Simulation summary

Cu2Co in P-3m1
functional: PBEsol
elastic constant C44: 39.13 GPa
largest spin moment on one atom: 1.490 μB

Y2Rh3Si in R-3m
functional: PET-OMat-S (machine-learned potential)
elastic constant C44: 32.05 GPa
Poisson's ratio (Hill average): 0.323
longitudinal speed of sound in a polycrystal: 5.089 km/s
transverse speed of sound in a polycrystal: 2.600 km/s
elastic Debye temperature: 334.0 K

CdScSe2 in P4/mmm
functional: PET-OMat-S (machine-learned potential)
elastic constant C44: 9.03 GPa
Poisson's ratio (Hill average): 0.345

KPS2 in P-3m1
functional: PET-OMat-S+D3(BJ) (machine-learned potential)
elastic constant C44: 31.70 GPa
Poisson's ratio (Hill average): 0.249
longitudinal speed of sound in a polycrystal: 5.886 km/s
transverse speed of sound in a polycrystal: 3.402 km/s
elastic Debye temperature: 408.3 K

Sc2GeN in P63/mmc
functional: MACE-MPA-0 (machine-learned potential)
elastic constant C44: 76.49 GPa
Poisson's ratio (Hill average): 0.247
longitudinal speed of sound in a polycrystal: 6.660 km/s
transverse speed of sound in a polycrystal: 3.861 km/s
elastic Debye temperature: 511.9 K

Hf2RuPd in Fm-3m
functional: optB88-vdW
elastic constant C44: 62.07 GPa
Poisson's ratio (Hill average): 0.399
longitudinal speed of sound in a polycrystal: 4.196 km/s
transverse speed of sound in a polycrystal: 1.720 km/s
elastic Debye temperature: 222.6 K

La4Ti2MgZnN2 in I4/mmm
functional: MACE-MPA-0 (machine-learned potential)
elastic constant C44: 45.97 GPa
Poisson's ratio (Hill average): 0.265
longitudinal speed of sound in a polycrystal: 4.662 km/s
transverse speed of sound in a polycrystal: 2.638 km/s
elastic Debye temperature: 308.0 K

BaIrZn3 in I4mm
functional: PET-OMAD-S (machine-learned potential)
remark: doubtful: it relaxed to a cell whose proportions differ from the given one's by over 8%
elastic constant C44: 30.15 GPa
Poisson's ratio (Hill average): 0.328
longitudinal speed of sound in a polycrystal: 3.281 km/s
transverse speed of sound in a polycrystal: 1.660 km/s
elastic Debye temperature: 202.7 K

Sr3PBr3 in Pm-3m
functional: PBEsol
elastic constant C44: 13.99 GPa
Poisson's ratio (Hill average): 0.245
longitudinal speed of sound in a polycrystal: 4.030 km/s
transverse speed of sound in a polycrystal: 2.342 km/s
elastic Debye temperature: 241.5 K

ScTi2N3 in P-3m1
functional: PET-MAD-S 1.6 (machine-learned potential)
elastic constant C44: 192.1 GPa
Poisson's ratio (Hill average): 0.215
longitudinal speed of sound in a polycrystal: 9.657 km/s
transverse speed of sound in a polycrystal: 5.820 km/s
elastic Debye temperature: 887.4 K

MgZn3Se2Te2 in P3m1
functional: SevenNet-0 (machine-learned potential)
elastic constant C44: 13.72 GPa
Poisson's ratio (Hill average): 0.338
longitudinal speed of sound in a polycrystal: 3.760 km/s
transverse speed of sound in a polycrystal: 1.858 km/s
elastic Debye temperature: 205.3 K

Y3In in P4/mmm
functional: PET-OMat-S (machine-learned potential)
elastic constant C44: 40.17 GPa
Poisson's ratio (Hill average): 0.289
longitudinal speed of sound in a polycrystal: 3.698 km/s
transverse speed of sound in a polycrystal: 2.015 km/s
elastic Debye temperature: 215.3 K

Ba2CoZnO2Se2 in P3m1
functional: SevenNet-0 (machine-learned potential)
remark: not the ground state
elastic constant C44: 20.20 GPa
Poisson's ratio (Hill average): 0.336
longitudinal speed of sound in a polycrystal: 3.651 km/s
transverse speed of sound in a polycrystal: 1.812 km/s
elastic Debye temperature: 209.3 K

CdHg4Te5 in R3m
functional: PET-MAD-S 1.6 (machine-learned potential)
elastic constant C44: 7.12 GPa
Poisson's ratio (Hill average): 0.394
longitudinal speed of sound in a polycrystal: 2.607 km/s
transverse speed of sound in a polycrystal: 1.091 km/s
elastic Debye temperature: 111.8 K

LiNaAl2S4 in I-4
functional: PET-MAD-S 1.6 (machine-learned potential)
elastic constant C44: 29.05 GPa
Poisson's ratio (Hill average): 0.318
longitudinal speed of sound in a polycrystal: 5.760 km/s
transverse speed of sound in a polycrystal: 2.978 km/s
elastic Debye temperature: 356.8 K

W2Mo2Ge3Si5 in P4mm
functional: SevenNet-l3i5 (machine-learned potential)
elastic constant C44: 105.8 GPa
Poisson's ratio (Hill average): 0.313
longitudinal speed of sound in a polycrystal: 6.229 km/s
transverse speed of sound in a polycrystal: 3.252 km/s
elastic Debye temperature: 446.2 K